PBE predicts that rutile VO2 has a density of 4.619 g/cm³, a mean distance to the nearest neighbour of 1.922 Å, a lattice constant a of 4.584 Å, a lattice constant c of 2.838 Å and a shortest distance from V to another atom of 1.922 Å. Measurements on VO2 (P42/mnm) find a density of 4.65 g/cm³ (C4 (rutile type)) and a = 4.54 Å (rutile, X-ray diffraction). PBE0@PBE gives CdZnSn2O6 (space group R3, #146) (-0.5% biaxial strain in the (0001) plane) a calculated smallest direct gap of 3.489 eV. MACE-MPA-0 (machine-learned potential) gives Mg2Cu2SiGeO8 (space group Imm2, #44) (+2.4% biaxial strain in the (100) plane) a volume of 10.6 Å³ per atom. PBE predicts that Mg3ZnS2Se2 (space group I4/mmm, #139) (+1.5% uniaxial strain along [100]) has an energy relative to the unstrained cell of 1.277 meV/atom and a uniaxial stress, positive in tension of 1.452 GPa. PBE gives Ga3PAsSb (space group Cm, #8) (remark: doubtful: the gap is so narrow that the bands may be crossed or inverted) a calculated smallest direct gap of 0.105 eV. LDA predicts that LiCl (space group P63mc) has a calculated smallest direct gap of 5.791 eV. Experiment gives LiCl (Fm-3m) a band gap of 9.5 eV (approximate, exciton absorption not clearly separated, optical absorption). MACE-MPA-0 (machine-learned potential) predicts that CoPdCu (space group P-3m1) has a formation energy of 0.11 eV per atom. PET-OMAD-S (machine-learned potential) predicts that Ga3SbAs2 (space group P3m1, #156) has a volume of 24.6 Å³ per atom.